formula; symmetry; case; method; remark; result
tetragonal ordered MgSe₀.₂S₀.₈; I4/mmm, tetragonal; valence-band holes; HSE06 with spin–orbit coupling; -; "thermopower S with 1e+18 carriers/cm³ at 300 K 581 μV/K; thermopower S with 1e+19 carriers/cm³ at 300 K 386 μV/K; thermopower S with 1e+20 carriers/cm³ at 300 K 208 μV/K; thermopower S with 1e+21 carriers/cm³ at 300 K 79 μV/K"
tetragonal Fe₂LaP₂; I4/mmm, tetragonal; -; r2SCAN meta-GGA; -; average linear CTE at 1000 K 11.9 ppm/K
LuWO4; P2/c; -; r²SCAN+U; -; "W–O nearest-neighbor distance 1.86 angstrom; Lu–O nearest-neighbor distance 2.24 angstrom"
Sr4CrTaO8; Cmmm; -; r²SCAN+U; without LO-TO splitting; highest-frequency Γ mode without LO–TO splitting 866 1/cm